Calculated properties

[r2SCAN with HSE06's shift] amorphous Ge16Se84 (remark: a learned potential made the glass): n (λ = 1550 nm) = 2.533
[r2SCAN+rVV10] amorphous 71SnO2–29HfO2 (mol%) (remark: a learned potential made the glass): minimum thermal conductivity at 300 K (Cahill-Pohl model) = 0.92 W/(m K), Cahill–Pohl κ_min(T → ∞) = 1.0 W/(m K), speed of sound (longitudinal) = 4.93 km s⁻¹, v_T = 2.53 km s⁻¹